Simulation summary

tetragonal Hf3TiFe4 in P4/mmm by r²SCAN => unscreened plasma energy of free electrons 3.10 eV, least unscreened plasma energy over polarisations 2.64 eV, lowest plasmon 16.12 eV, sunlight absorbed by an opaque piece 46 %, daylight through a 10 nm film 18 %, width of hyperbolic range 0.00 eV
Sr2RhCuAl4 in Amm2 by r²SCAN => unscreened plasma energy of free electrons 3.85 eV, least unscreened plasma energy over polarisations 3.15 eV, lowest plasmon 12.80 eV, plasmonic quality −ε1/ε2 at 633 nm 0.58, sunlight absorbed by an opaque piece 41 %, daylight through a 10 nm film 45 %
tetragonal CuAu6Ga in I4/mmm by r²SCAN => unscreened plasma energy of free electrons 7.48 eV, least unscreened plasma energy over polarisations 6.57 eV, plasmonic quality −ε1/ε2 at 633 nm 2.7, sunlight absorbed by an opaque piece 22 %, daylight through a 10 nm film 47 %, width of hyperbolic range 0.00 eV
IrPdIn2 in P4/mmm by r²SCAN => unscreened plasma energy of free electrons 6.05 eV, least unscreened plasma energy over polarisations 5.45 eV, lowest plasmon 14.47 eV, sunlight absorbed by an opaque piece 44 %, daylight through a 10 nm film 31 %, width of hyperbolic range 0.00 eV
orthorhombic WPdB in Cmcm by r²SCAN => unscreened plasma energy of free electrons 5.15 eV, least unscreened plasma energy over polarisations 3.77 eV, lowest plasmon 21.84 eV, sunlight absorbed by an opaque piece 39 %, daylight through a 10 nm film 16 %, width of hyperbolic range 0.00 eV
cubic NbVMn2 in Fm-3m by r²SCAN => unscreened plasma energy of free electrons 5.31 eV, lowest plasmon 9.80 eV, sunlight absorbed by an opaque piece 43 %, daylight through a 10 nm film 21 %, mean interband ε2 from 800 to 2500 nm 29
Ba3Au4Si4 in C2/m by r²SCAN => unscreened plasma energy of free electrons 3.30 eV, least unscreened plasma energy over polarisations 2.85 eV, lowest plasmon 11.51 eV, plasmonic quality −ε1/ε2 at 633 nm 0.30, sunlight absorbed by an opaque piece 46 %, daylight through a 10 nm film 41 %
Au2In3Sn in R3m by r²SCAN => unscreened plasma energy of free electrons 6.66 eV, lowest plasmon 11.88 eV, plasmonic quality −ε1/ε2 at 633 nm 0.50, sunlight absorbed by an opaque piece 26 %, daylight through a 10 nm film 12 %, width of hyperbolic range 0.00 eV
La2InAl2 in P4/mbm by r²SCAN => unscreened plasma energy of free electrons 2.67 eV, least unscreened plasma energy over polarisations 2.55 eV, lowest plasmon 12.11 eV, plasmonic quality −ε1/ε2 at 633 nm 0.21, sunlight absorbed by an opaque piece 41 %, daylight through a 10 nm film 22 %
LaRh2B2 in I4/mmm by r²SCAN => unscreened plasma energy of free electrons 4.18 eV, least unscreened plasma energy over polarisations 3.68 eV, lowest plasmon 13.45 eV, sunlight absorbed by an opaque piece 50 %, daylight through a 10 nm film 28 %, width of hyperbolic range 0.00 eV
hexagonal BaCaPd4In2 in P-6m2 by r²SCAN => unscreened plasma energy of free electrons 5.16 eV, least unscreened plasma energy over polarisations 3.27 eV, lowest plasmon 9.19 eV, plasmonic quality −ε1/ε2 at 633 nm 0.37, sunlight absorbed by an opaque piece 36 %, daylight through a 10 nm film 44 %
tetragonal Sc3Ni4B4C3 in I4/mmm by r²SCAN => unscreened plasma energy of free electrons 2.77 eV, least unscreened plasma energy over polarisations 2.35 eV, lowest plasmon 13.03 eV, sunlight absorbed by an opaque piece 47 %, daylight through a 10 nm film 24 %, width of hyperbolic range 0.00 eV